With HISS, we obtain for an O vacancy near the interface of monoclinic HfO2(001) on amorphous SiO2 (6.2 Å into the amorphous SiO2 from interface 2, at a site bonded to 2 Si) (remark: one site in one model; a metastable level in HSE06; includes a wider rearrangement of the stack; not converged with the cell's size; the same calculation in HSE06 missed its lab check) a transition level above valence band of monoclinic HfO2 (+2/+1) of 3.89 eV.